First-principles data

a free-standing (100) slab of antipolar orthorhombic (Pbca) HfO2 with 6 cation layers (indexed with a = 10.0 Å, b = 5.2 Å, c = 5.0 Å, clean slab biaxially strained by -3%) was studied in r²SCAN on r²SCAN+rVV10 geometries (remark: not checked against measurements; it may have no barrier to the lower form; only metastable), where its surface energy σ (mean of both faces, relative to the equally strained crystal) equals 2.1 J m-2, its ΔE vs. unstrained bulk m-phase (P21/c) equals 688.3 meV per cation and its abs(E_vac(top face) − E_vac(bottom face)) equals 0.00 eV.

A W substitutional in cubic Ag (Fm-3m) was studied in DFT (PBEsol) (remark: it's magnetic in only some functionals; its electronic state is unsure), where its m_loc(W defect), sign relative to the total moment of the cell equals 0.00 Bohr magnetons.

Substitutional W on the Au site at the (111) intrinsic stacking fault in cubic Au (Fm-3m) was studied in r2SCAN meta-GGA, where its magnetic moment of the tungsten atom on the lattice site closest to the fault equals 1.35 Bohr magnetons and its local magnetic moment on W in the bulk-like region away from the fault equals 1.21 Bohr magnetons.

Within transition-state theory on rev-vdW-DF2//r²SCAN+rVV10, the reaction OH* + MeSH → SMe* + H2O (MeSH = methanethiol) on model SiOCH: methylated a-SiO2, 2.8 Si-CH3 nm⁻², 1.4 OH nm⁻² (1.45 nm² supercell, gas pressure 10 Pa) (remark: this method missed its lab check on sticking probabilities; one patch of a glass that a learned potential made; the slab may have a lower form; with estimated vibrations) is found to have a log10(r_net / s⁻¹) per site at 150 °C, competing reactions neglected of -12.6, a log10(r_net / s⁻¹) per site at 250 °C, competing reactions neglected of -10.2, a log10(r_net / s⁻¹) per site at 350 °C, competing reactions neglected of -8.6 and a log10(r_net / s⁻¹) per site at 450 °C, competing reactions neglected of -7.4.

Within ωB97M-V/SMD//B3LYP-D4, the second intermediate in the aqueous cleavage of the Si-O bond of Si(OSiH3)(OH)2-OH (a cluster model of SiO2) by HF (3 further explicit waters, etchant at 1 mol/L, associative path; at this point: adduct) is found to have a Wiberg index of the scissile Si–O bond to the leaving group of 0.68, a partial charge on the central Si from IAO population analysis of 1.92 e, an intrinsic atomic orbital (IAO) charge of the departing oxygen of -0.89 e and a bond order (Wiberg) of the new Si–F linkage of 0.50.

Within scalar-relativistic r²SCAN, an isolated pair of neutral Se and Ba atoms (lowest electronic state found, the interaction energy over the bare nuclei's repulsion) (remark: not checked against measurements) is found to have a screening function of the repulsive pair potential at 2.2 Å of -0.000198 and a screening function of the repulsive pair potential at 2.4 Å of -0.000355.

An ordered monolayer of the amine C4H11N (R-NH2 → RNH2*, R = butyl) on bare (0001) surface of α-Al2O3 (5.11 molecules/nm², 1 per cell) was studied in BEEF-vdW on rev-vdW-DF2 geometries (remark: this kind of calculation missed its lab check; such changes were mostly too negative), where its work function shift ΔΦ on coating (vacuum-level step, excluding band bending) equals -3.71 eV.

Al_ad on fcc Al(210) (bulk-terminated surface) was studied in r2SCAN meta-GGA (remark: not checked against measurements; this ideal face wouldn't be stable in equilibrium), where its formation energy with respect to the bulk equals -0.03 eV.